compound; symmetry; case; method; remark; result
tetragonal copper silver sulfide; P4/nmm, #129; (100) in-plane biaxial strain of +2.4%; GGA-PBEsol; doubtful; density of states within about 0.2 eV of the Fermi level 0.087 states/eV per atom
B2 ScAl; Pm-3m; -1.5% biaxial strain in the (001) plane; GGA-PBEsol; -; "density of states within about 0.2 eV of the Fermi level 0.409 states/eV per atom; mean Fermi velocity 4.437 10⁵ m/s; energy relative to the unstrained cell 1.622 meV/atom; mean in-plane stress, positive in tension -0.882 GPa"
trigonal NbWSSe₃; P3m1, #156; +1% biaxial (0001) strain at constant perpendicular cell length; r²SCAN+rVV10; -; density of states within about 0.2 eV of the Fermi level 0.436 states/eV per atom
orthorhombic Hg₄S₂SeTe; Pmmm, #47; -; LDA; doubtful; density of states within about 0.2 eV of the Fermi level 0.432 states/eV per atom